First-principles data

Calculations on Ta₆NiPt₃ (space group Amm2, no. 38) (+1.5% biaxial strain parallel to (100)) with hybrid DFT (HSE06) yield an electronic density of states near the Fermi level (within about 0.2 eV) of 0.607 states/eV per atom, a ΔE vs. the undeformed cell of 9.345 meV per atom and a mean in-plane normal stress in the tension-positive convention of 5.769 GPa.

Calculations on AlYPd₂ (space group P4/mmm, no. 123) with TM (remark: doubtful) yield an electronic density of states near the Fermi level (within about 0.2 eV) of 0.521 states/eV per atom and a ⟨vF⟩ of 5.180 10⁵ m/s.

With DFT-LDA, we obtain for Ru₂PdAl₃ (space group Cmmm, no. 65) an electronic density of states near the Fermi level (within about 0.2 eV) of 0.224 states/eV per atom.

With DFT-LDA, we obtain for NiAs-type TiAs (space group P6₃/mmc, no. 194) (at p = 4 GPa) an electronic density of states near the Fermi level (within about 0.2 eV) of 0.760 states/eV per atom and a ⟨vF⟩ of 3.190 10⁵ m/s.

Calculations on LaLu₂Ga₂ (space group I4/mmm, no. 139) with hybrid DFT (HSE06) yield an electronic density of states near the Fermi level (within about 0.2 eV) of 0.405 states/eV per atom, a G_Hill of 36.77 GPa, a polycrystalline Young's modulus (Hill) of 91.31 GPa, a stiffness matrix element C11 of 82.79 GPa, a stiffness matrix element C12 of 49.75 GPa and a stiffness matrix element C13 of 33.33 GPa.

With hybrid DFT (HSE06), we obtain for W (space group P6/mmm, no. 191) an electronic density of states near the Fermi level (within about 0.2 eV) of 1.179 states/eV per atom and a ⟨vF⟩ of 3.462 10⁵ m/s.

With DFT (r2SCAN), we obtain for Co₂Sn₃Pb (space group Fmm2, no. 42) (at p = 6 GPa) an electronic density of states near the Fermi level (within about 0.2 eV) of 0.450 states/eV per atom.

With rSCAN, we obtain for Ag₂CuIn (space group Imm2, no. 44) an electronic density of states near the Fermi level (within about 0.2 eV) of 0.276 states/eV per atom and a ⟨vF⟩ of 12.90 10⁵ m/s.